Calculated properties

compound & symmetry & system & method & remark & result \\
\hline
Si2N2O & Cmc21 & Al on Si's site next to O on N's site, charge -1, spin 1/2, about C1 symmetry, nucleus: N with 3 Si at 1.72 to 1.75 Å, 1.75 Å from the atom with the most spin & r2SCAN on HSE06 geometries & this charge is never the stable one & quadrupole coupling eQVzz/h of ¹⁴N -2.12 MHz; net spin on the atom (in its Voronoi cell) 0.061 electrons \\
amorphous In-Zn-O with In:Zn = 5:1 & - & In atom (bonded to 5 O; 2.34 Å from the defect) at an O vacancy (charge 0; the missing O was bonded to 3 In; nearest metals In at 2.3 Å, In at 2.3 Å, In at 2.4 Å, In at 2.8 Å and In at 3.2 Å) & r²SCAN & such values missed their lab check, which had only other elements; a learned potential made the glass & quadrupole coupling C_Q of ¹¹⁵In 183 MHz; field-gradient asymmetry η 0.76 \\